Computed values

With r²SCAN, we obtain for a (110)-oriented surface of Sr5Ag2Zn (space group I4/mcm) (terminated by Ag over Sr4Ag2) a work function of 3.0 eV. Calculations on a (100)-oriented surface of CuNiV4O12 (space group C2) (terminated by 4 O over 2 V and O, from the bulk band edges) with r2SCAN+U yield an ionization energy of 8.3 eV. With HSE, we obtain for interstitial H in Hf2ZrPt4Sb4 (space group I-42m) a transition level above valence band (+1/-1) of 0.99 eV and a transition level below conduction band (+1/-1) of 0.47 eV. Calculations on migration of the Te vacancy in In5Te6 (space group C2/m) (path: the easiest that leads in all three directions) with r2SCAN+rVV10 on a learned potential's paths yield a migration barrier in all three directions of 1.61 eV. Calculations on the neutral point defect V_Se in KTm2Cu3Se5 (space group Cmcm) (site 4c at 0 0.75 0.25, Se-rich) with r²SCAN yield a unrelaxed formation energy of 4.18 eV and a change of net moment without 4f moments of 0.0 μB. Calculations on the neutral point defect V_P in Sr4P2Se (space group Fd-3m) (P-rich) with r2SCAN+rVV10 yield a unrelaxed formation energy of 3.61 eV. With r²SCAN, we obtain for the (100) surface of Nb3As (space group P42/n) (ending in Nb over Nb and As and, on the other side, ending in Nb over Nb and NbAs) a mean surface energy of 2.13 J/m² and a mean tensile surface stress averaged over directions of 0.7 N/m. Calculations on the point defect Hg_i in ordered Hg0.75Cd0.25S (space group Pmn21) with HSE (remark: further charges may be stable) yield a transition level above valence band (+2/+1) of 0.87 eV, a transition level below conduction band (+2/+1) of 0.02 eV, a transition level above valence band (+1/0) of 0.89 eV and a transition level below conduction band (+1/0) of 0.00 eV. Calculations on ordered Cd0.75Zn0.25S (space group P-43m) with r²SCAN yield a nearest neighbours (Zn–S) of 2.36 Å and a nearest neighbours (Cd–S) of 2.54 Å. With r2SCAN with HSE06 band edges, we obtain for La on Sr's site in SrSc2(SeO3)4 (space group P-1) an emission width at 300 K (hole capture at charge -1) of 0.70 eV. With r2SCAN with HSE06 band edges, we obtain for the point defect Tb_Zn in wurtzite ZnSe (space group P63mc) (remark: 4f levels left out) a transition level above valence band (+1/0) of 2.43 eV and a transition level below conduction band (+1/0) of 0.02 eV. With r2SCAN+rVV10, we obtain for a (0001)-oriented surface of NiPtF2 (space group R-3m) (terminated by Pt over F) a work function of 6.8 eV. Calculations on Sn interstitial migration in corundum Al2O3 (4+ charge state) with RPA+ on r2SCAN's orbitals (remark: 1 of the search's elastic bands or relaxations gave no result, which could hide a lower path; In r2SCAN a form with the displaced host atom further from the guest, or the host further rearranged, lies up to 0.4 eV below the lowest compact form; this method missed its lab check) yield a migration barrier (in all three dimensions) of 4.01 eV. With r²SCAN, we obtain for the neutral point defect V_O in gamma-Y2Si2O7 (space group P21/c) (site 2a at 0 0 0, O-rich) a defect formation energy of 6.1 eV. With HSE, we obtain for Ti on Zr's site next to a vacancy of Zr in monoclinic ZrO2 (space group P21/c) (remark: the host may rearrange around Ti_Zr–v_Zr(-2); Ti_Zr–v_Zr can rearrange into a lower defect) a net spin moment (charge -2) of 0 μB. Calculations on the point defect Mn_i in HfO2 (space group Pca21) with r2SCAN with HSE06 band edges (remark: further charges may be stable) yield a transition level above valence band (-2/-3) of 5.51 eV and a transition level below conduction band (-2/-3) of 0.58 eV.